DFT results

Formula  Symmetry  Case  Method  Result  lab value
vacancy-ordered double perovskite Cs₂HfI₆  -  -  r²SCAN+rVV10  formation enthalpy -1.46 eV/atom  -
tetragonal AgIn₃As₂Te₂ (001)  P4̄m2  -  HSE06, as a correction to r²SCAN+rVV10  ionization energy I from DFT-HSE06 5.07 eV; EA (HSE06, most stable surface) 4.50 eV  -
tetragonal Ag₂HgSnTe₄  I4̄  temperature: 1200  PET-MAD, by classical dynamics at 300 K  linear thermal expansivity at 300 K by molecular dynamics using a universal machine-learned force field 7.1 ×10⁻⁶ K⁻¹  -
cubic AgAsF₆  Fm3̄m  -  HSE  calculated lowest direct bandgap 3.91 eV  -
wurtzite-stannite Li₂CdGeS₄  -  -  the study of doping limits (r²SCAN, against HSE06's band edges)  EC − EF at the n-type doping limit 0.86 eV; lowest Fermi level attainable by p-type doping, referenced to the VBM 1.02 eV; max(n-type doping limit below CBM, p-type doping limit above VBM) 1.02 eV  -
orthorhombic LiWSbO₆  Pna2₁  -  r²SCAN  formation enthalpy -1.89 eV/atom  -
orthorhombic SnTe  Pnma  -  HSE  calculated lowest direct bandgap 0.95 eV; bandgap calculated with spin–orbit coupling (SOC) 0.37 eV  SnTe (Fm-3m): band gap 0.18 eV
rhombohedral Ni₅Cu₃  R3̄m  -  r²SCAN  volume per atom 10.8 Å³/atom  -
InAs (100)  -  -  r²SCAN  surface energy per unit area 0.75 J m⁻²  InAs (F-43m): surface energy 0.43 J/m² (single crystal, (110) face, indentation)
scheelite ZrGeO₄ (114)  -  -  r²SCAN  surface energy per unit area 1.32 J m⁻²  -
orthorhombic YPdCd₂  Cmcm  -  RPBE  N adsorption energy (RPBE) -0.96 eV  -
Cs2MnS2  Ibam  -  r²SCAN  magnetic moment per atom 0.00 Bohr magnetons per atom  -